* 4H-SiC (space group P63mc, No. 186), carbon–magnesium complex (C_i–Mg_Si), 4H polytype, charge -1, spin 1/2, on the quasi-cubic site of Si, about Cs symmetry, nucleus: C with 4 Si at 1.88 to 1.91 Å, 2.7 Å from the atom with the most spin, mean of 2 alike: r2SCAN on HSE06 geometries (remark: in a test radical the isotropic part was over 25% off the all-electron value) A_iso(¹³C) 56.1 MHz, ¹³C anisotropic hyperfine parameter b (A∥ = a + 2b) 4.65 MHz
* cubic C (space group Fd-3m, No. 227), molybdenum on a lattice site (Mo_C), charge 0, spin 1, about Td symmetry, nucleus: C with 4 C at 1.50 to 1.56 Å, 2.59 Å from the atom with the most spin, mean of 12 alike: HSE A_iso(¹³C) 20.8 MHz, ¹³C anisotropic hyperfine parameter b (A∥ = a + 2b) 1.64 MHz, net unpaired spin inside the atomic Voronoi polyhedron 0.025 electrons, site-projected net spin of s character (PAW sphere) 0.006 electrons, PAW-sphere p spin population of the atom 0.012 electrons